## Mo₃VNb in No. 63
HSE06 results
computed band gap: 0.00 eV

## Ta₂NiF₁₂ in No. 2, atomically thin sheet, 2-layer-thick film
r2SCAN+rVV10 results
computed band gap: 3.53 eV

## Mg5Pd4In4 in I4/m
PBEsol results
computed band gap: 0.00 eV

## InGeTe₃ in No. 148, atomically thin sheet, 2-layer-thick film
TM results
computed band gap: 1.03 eV